| crystal | space group | system | theory | remark | result |
|---|---|---|---|---|---|
| V_O + 2 H near the a-Al₂O₃/a-SiO₂ interface | - | 2.6 Å into the amorphous Al2O3 from interface 1 | r2SCAN meta-GGA | one site in one model; a nearby site is lower; a lower state of another sort isn't counted; a lower structure may be missing; the passivant doesn't stay bonded at the defect; an unsure charge correction; not checked against measurements | binding energy (positive if bound) relative to 2 separate atoms of interstitial H 2.1 Å into the amorphous Al₂O₃, Fermi level at the VBM of amorphous Al₂O₃ -0.04 eV |
| cubic Sc2O3 | Ia-3 | interstitial Pd | r2SCAN meta-GGA | - | Bader charge on Pd for defect charge state q = +4 1.26 e; Bader charge on Pd for defect charge state q = +3 1.01 e; Bader charge on Pd for defect charge state q = +2 0.78 e; Bader charge on Pd for defect charge state q = +1 0.50 e; Bader charge on Pd for defect charge state q = 0 0.07 e |